With r2SCAN, we obtain for a substitutional nitrogen impurity at the selenium site in sphalerite SeZn a defect formation energy (DFE) with E_F at the center of the band gap, under defect-favoring growth conditions of 1.78 eV.